Calculations on rooseveltite (BiAsO4) with DFT-r2SCAN yield a strain at the best simple match to Ge(001) of 11.0 %.